RuAs4 in C2/m by DFT-r2SCAN → cell volume per atom 19.5 Å3/atom
Li3Nb4VO12 in P1 by DFT-r2SCAN → cell volume per atom 10.7 Å3/atom
Ca2LaIr in Pnma by vdW-DF-cx → cell volume per atom 29.1 Å3/atom
HoNi2Ge2 in I4/mmm by r2SCAN+rVV10 → cell volume per atom 15.5 Å3/atom
Cd3TeSe2 in P3m1 by r2SCAN+rVV10 → cell volume per atom 30.4 Å3/atom
ordered In0.2Ga0.8As in Imm2 by r2SCAN+rVV10 → cell volume per atom 23.5 Å3/atom
ZrSi2O6 in C2/c by DFT-HSE06 → cell volume per atom 13.3 Å3/atom
Sc2Cu5Al5 in Pmmm by DFT-r2SCAN → cell volume per atom 15.2 Å3/atom